First-principles data

Crystal  Space group  Case  Method  Remark  Result
TiCu$_3$Ga$_4$  P4/mmm  -  r2SCAN meta-GGA  -  formation energy -0.15 eV per atom
Ti5Co  P4/mmm  -  HSE06 hybrid DFT  -  formation energy -0.11 eV per atom
RaAuSeF  P4/nmm  -0.5% biaxial strain in the (110) plane  r2SCAN meta-GGA  -  cell volume per atom 23.4 Å3/atom
LaZrN$_2$  R-3m  -  r2SCAN meta-GGA  -  electron-phonon resistivity at 300 K 21.0 μΩ·cm
ScTlSSe  P-6m2  -  SevenNet-l3i5 (machine-learned potential)  -  elastic tensor component C$_{44}$ 16.99 GPa; Voigt-Reuss-Hill Poisson ratio ν$_{VRH}$ 0.295; polycrystalline P-wave velocity 3.448 km/s; shear sound speed (polycrystalline) 1.859 km/s; elastic Debye temperature θ$_D$ 211.1 K
Be$_2$PbZnTe$_4$  P3m1  on the lattice of Be2HgZnTe4  PBEsol+U  without LO-TO splitting  highest phonon wavenumber at q = 0 (without LO–TO splitting) 482 cm-1
Y4CS2  Cmmm  -  r2SCAN meta-GGA  -  density of states N(E) averaged over approximately E$_F$ ± 0.2 eV 0.455 states/eV per atom
SrMg$_2$TeO$_6$  R-3  at 2.5 GPa  HSE06 hybrid DFT  -  computed band gap E$_g$ 5.07 eV